A surface Hf atom (bonded to 4 F and 4 O; 2.2 Å below the adsorbate-free surface's top heavy atom) beside intact adsorbed acetic acid on fluorinated (-111) surface of monoclinic HfO2 with 18.3 F atoms per nm² (0.76 nm⁻² coverage) was studied in r²SCAN ΔSCF on r²SCAN+rVV10 geometries (remark: its lab check passed, but had no case like this; the surface is metastable, as it has a lower form; its calibration, in a metal, may not carry over; a bond of the surface opens; less sure for a transition metal in a compound), where its Hf 4f7/2 BE (vs. E_vac of the adsorbate-free surface, one-point calibration to experiment) equals 24.72 eV.

Within HSE06 ΔSCF on r²SCAN+rVV10 geometries, a Hf atom (in Br2H2HfN; bonded to N and 2 Br, and to 2 O of the surface) of the adsorbed product of the step O-HfBr3* + NH3 → O-HfBr2(NH2)* + HBr (earlier: HfBr4 binds at O-H and loses Br as HBr) on (101) surface of α-cristobalite SiO2 with a single-silanol density of 4.9 nm⁻² (0.61 nm⁻² coverage) (remark: its lab check passed, but had no case like this; its calibration, in a metal, may not carry over; the product may have lower forms; less sure for a transition metal in a compound) is found to have a Hf 4f7/2 BE (vs. E_vac of the adsorbate-free surface, one-point calibration to experiment) of 22.90 eV.

A Hf atom (in C7H11HfN; bonded to N and 5 C, and to 2 O of the surface) of the adsorbed product of the step O-H* + O-Hf(C5H5)(NMe2)2* → (O)2Hf(C5H5)(NMe2)* + HNMe2 (earlier: HfCp(NMe2)3 binds at O-H and loses NMe2 as HNMe2) on hydroxylated (-111) surface of monoclinic ZrO2 with 4.5 bridging OH groups per nm² (0.75 nm⁻² coverage) was studied in r²SCAN ΔSCF on r²SCAN+rVV10 geometries (remark: its lab check passed, but had no case like this; its calibration, in a metal, may not carry over; the product may have lower forms; less sure for a transition metal in a compound), where its Hf 4f7/2 BE (vs. E_vac of the adsorbate-free surface, one-point calibration to experiment) equals 20.51 eV.

A Hf atom (in Cl3Hf; bonded to 3 Cl, and to 3 N of the surface) of the adsorbed product of the step N-H* + HfCl4 → N-HfCl3* + HCl on amorphous Si3N4 with 4.3 NH2 and 4.3 NH per nm² (coverage 0.86 per nm²) was studied in r²SCAN ΔSCF on r²SCAN+rVV10 geometries (remark: its lab check passed, but had no case like this; one small patch, and a learned potential made the glass; the surface is metastable, as it has a lower form; its calibration, in a metal, may not carry over; the product may have lower forms; less sure, as electrons probably drifted into a level that the hole pulls down; less sure for a transition metal in a compound), where its Hf 4f7/2 BE (vs. E_vac of the adsorbate-free surface, one-point calibration to experiment) equals 20.84 eV.